## amorphous In-Ga oxide (In:Ga = 3:1), In atom (bonded to 6 O; 3.34 Å from the defect) at interstitial H (charge -1; as a hydroxyl; nearest metals Ga at 2.4 Å, Ga at 2.5 Å, In at 2.7 Å, Ga at 2.8 Å and In at 3.0 Å)
HSE06 on r2SCAN geometries results
remark: such values missed their lab check, which had only other elements; a learned potential made the glass; it may ionize in a larger cell; metals trap two of the electrons, and in HSE06 such forms are almost never as stable as charge +1; includes a lasting rearrangement of the glass
quadrupole coupling C_Q of ¹¹⁵In: 264 MHz

## amorphous In-Ga-Zn oxide (In:Ga:Zn = 2:1:2), In atom (with a share of the trapped electrons; neighbours O at 2.20, 2.24, 2.24, 2.32 and 2.39 Å; nearest metal Zn at 2.87 Å; 1.86 Å from the defect) at an O vacancy (charge 0; the missing O was bonded to 2 In, 1 Ga and 1 Zn; nearest metals Zn at 1.5 Å, In at 1.9 Å, Ga at 2.5 Å, In at 2.6 Å and Zn at 3.1 Å)
LAK on r2SCAN geometries results
remark: such values missed their lab check, which had only other elements; a learned potential made the glass
quadrupole coupling C_Q of ¹¹⁵In: 145 MHz
field-gradient asymmetry η: 0.28

## amorphous In-Ga oxide (In:Ga = 1:5), In atom (bonded to 5 O; 2.76 Å from the defect) at an O vacancy holding two H (charge 0; as two H on metals; the missing O was bonded to 1 In and 3 Ga; nearest metals Ga at 2.1 Å, Ga at 2.1 Å, In at 2.3 Å, Ga at 2.8 Å and In at 3.5 Å)
DFT (r2SCAN) results
remark: such values missed their lab check, which had only other elements; a learned potential made the glass
quadrupole coupling C_Q of ¹¹⁵In: -138 MHz
field-gradient asymmetry η: 0.52

## amorphous InGaZnO_x (In/Ga/Zn molar ratio 3/1/1), In atom (bonded to 6 O; 3.70 Å from the defect) at an O vacancy (charge +2; the missing O was bonded to 2 In, 1 Ga and 1 Zn; nearest metals Zn at 2.1 Å, In at 2.5 Å, In at 2.5 Å, Ga at 2.7 Å and In at 3.5 Å)
DFT (r2SCAN) results
remark: such values missed their lab check, which had only other elements; a learned potential made the glass; includes a lasting rearrangement of the glass
quadrupole coupling C_Q of ¹¹⁵In: -162 MHz
field-gradient asymmetry η: 0.71

## amorphous InGaZnO_x (In/Ga/Zn molar ratio 2/3/1), In atom (bonded to 5 O; to 6 O without the defect; 2.83 Å from the defect) at an O vacancy holding one H (charge -1; as H on metal; the missing O was bonded to 2 In, 1 Ga and 1 Zn; nearest metals In at 1.5 Å, In at 1.8 Å, In at 2.6 Å, In at 2.8 Å and Ga at 3.4 Å)
DFT (r2SCAN) results
remark: such values missed their lab check, which had only other elements; a learned potential made the glass; metals trap two of the electrons, and in HSE06 such forms are almost never as stable as charge +1
quadrupole coupling C_Q of ¹¹⁵In: -220 MHz
field-gradient asymmetry η: 0.41

## amorphous InGaZnO$_{4}$ with a low mass density of 5.53 g cm⁻³, In atom (bonded to 5 O; 2.60 Å from the defect) at interstitial H (charge +1; as a hydroxyl; nearest metals In at 2.6 Å, In at 2.6 Å, In at 2.7 Å, Ga at 2.8 Å and Ga at 2.8 Å)
HSE06 on r2SCAN geometries results
remark: such values missed their lab check, which had only other elements; a learned potential made the glass; includes a lasting rearrangement of the glass
quadrupole coupling C_Q of ¹¹⁵In: 264 MHz

## amorphous InGaZnO_x (In/Ga/Zn molar ratio 3/1/2), In atom (bonded to 5 O; 3.93 Å from the defect) at an O vacancy (charge +2; the missing O was bonded to 2 In, 1 Ga and 1 Zn; nearest metals In at 2.1 Å, In at 2.3 Å, Ga at 2.4 Å, Zn at 2.9 Å and Ga at 3.3 Å)
HSE06 on r2SCAN geometries results
remark: such values missed their lab check, which had only other elements; a learned potential made the glass; includes a lasting rearrangement of the glass
quadrupole coupling C_Q of ¹¹⁵In: -225 MHz

## In-Zn-O in the amorphous phase (In:Zn at. ratio 1:2), In atom (bonded to 5 O at 2.06 to 2.33 Å), pristine, quenched model 1
HSE06 on r2SCAN geometries results
remark: such values missed their lab check, which had only other elements; a learned potential made the glass
quadrupole coupling C_Q of ¹¹⁵In: -232 MHz

## In-Zn-O in the amorphous phase (In:Zn at. ratio 1:3), In atom (bonded to 5 O; 2.89 Å from the defect) at interstitial H (charge -1; as a hydroxyl; nearest metals Zn at 2.4 Å, Zn at 2.5 Å, Zn at 2.6 Å, Zn at 2.6 Å and Zn at 2.7 Å)
DFT (r2SCAN) results
remark: such values missed their lab check, which had only other elements; a learned potential made the glass; it may ionize in a larger cell; metals trap two of the electrons, and in HSE06 such forms are almost never as stable as charge +1; the sign means little, as η is near 1
quadrupole coupling C_Q of ¹¹⁵In: 88 MHz
field-gradient asymmetry η: 0.94

## amorphous In-Ga-Zn oxide (In:Ga:Zn = 2:1:1), In atom (bonded to 4 O at 2.06 to 2.24 Å), defect-free, quenched sample 2
LAK on r2SCAN geometries results
remark: such values missed their lab check, which had only other elements; a learned potential made the glass
quadrupole coupling C_Q of ¹¹⁵In: 305 MHz

## amorphous InGaZnO_x (In/Ga/Zn molar ratio 3/2/1), In atom (bonded to 5 O; 2.85 Å from the defect) at an O vacancy holding one H (charge -1; as H on metal; the missing O was bonded to 3 In and 1 Ga; nearest metals Ga at 2.0 Å, In at 2.3 Å, In at 2.3 Å, In at 2.8 Å and Zn at 3.5 Å)
LAK on r2SCAN geometries results
remark: such values missed their lab check, which had only other elements; a learned potential made the glass; it may ionize in a larger cell; metals trap two of the electrons, and in HSE06 such forms are almost never as stable as charge +1; includes a lasting rearrangement of the glass
quadrupole coupling C_Q of ¹¹⁵In: 235 MHz

## In-Zn-O in the amorphous phase (In:Zn at. ratio 1:1), In atom (bonded to 5 O at 2.08 to 2.24 Å), pristine, quenched model 3
DFT (r2SCAN) results
remark: such values missed their lab check, which had only other elements; a learned potential made the glass
quadrupole coupling C_Q of ¹¹⁵In: 297 MHz
field-gradient asymmetry η: 0.77

## amorphous In-Ga-Zn oxide (In:Ga:Zn = 10:1:1), In atom (bonded to 6 O; 3.62 Å from the defect) at interstitial H (charge -1; as a hydroxyl; nearest metals In at 2.6 Å, Ga at 2.7 Å, In at 2.7 Å, In at 3.1 Å and Zn at 3.2 Å)
DFT (r2SCAN) results
remark: such values missed their lab check, which had only other elements; a learned potential made the glass; metals trap two of the electrons, and in HSE06 such forms are almost never as stable as charge +1; includes a lasting rearrangement of the glass
quadrupole coupling C_Q of ¹¹⁵In: -100 MHz
field-gradient asymmetry η: 0.20

## amorphous InGaZnO_x (In/Ga/Zn molar ratio 2/2/1), In atom (neighbours O at 2.02, 2.07, 2.09, 2.23 and 2.37 Å; nearest metal Ga at 3.28 Å; 2.66 Å from the defect) at interstitial H (charge +1; as a hydroxyl; nearest metals Ga at 2.4 Å, In at 2.6 Å, In at 2.7 Å, In at 3.0 Å and Ga at 3.3 Å)
LAK on r2SCAN geometries results
remark: such values missed their lab check, which had only other elements; a learned potential made the glass; includes a lasting rearrangement of the glass
quadrupole coupling C_Q of ¹¹⁵In: -303 MHz
field-gradient asymmetry η: 0.86

## In-Zn-O in the amorphous phase (In:Zn at. ratio 2:1), In atom (bonded to 5 O; to 6 O without the defect; 2.59 Å from the defect) at an O vacancy holding two H (charge +2; as one H on metal and a hydroxyl; the missing O was bonded to 4 In; nearest metals In at 2.1 Å, In at 2.2 Å, In at 2.7 Å, In at 3.1 Å and In at 3.5 Å)
LAK on r2SCAN geometries results
remark: such values missed their lab check, which had only other elements; a learned potential made the glass; the sign means little, as η is near 1
quadrupole coupling C_Q of ¹¹⁵In: -159 MHz

## amorphous InGaZnO_x (In/Ga/Zn molar ratio 2/1/3), In atom (neighbours O at 2.09, 2.10, 2.12, 2.19, 2.30 and 2.30 Å; nearest metal Zn at 3.03 Å; 2.33 Å from the defect) at interstitial H (charge +1; as a hydroxyl; nearest metals In at 2.3 Å, Zn at 2.5 Å, In at 2.6 Å, Zn at 3.0 Å and In at 3.1 Å)
DFT (r2SCAN) results
remark: such values missed their lab check, which had only other elements; a learned potential made the glass
quadrupole coupling C_Q of ¹¹⁵In: -171 MHz
field-gradient asymmetry η: 0.57